When monoclinic Mn$_8$Zr$_3$Sc in Cm, monoclinic is calculated with r2SCAN meta-GGA, the scandium 3d occupation number per atom is 1.9, the occupied Sc 3d band centre relative to E$_F$ is -1.56 eV, the zirconium 4d occupation number per atom is 3.3, the occupied Zr 4d band centre relative to E$_F$ is -1.70 eV, the manganese 3d occupation number per atom is 5.6 and the occupied Mn 3d band centre relative to E$_F$ is -2.85 eV.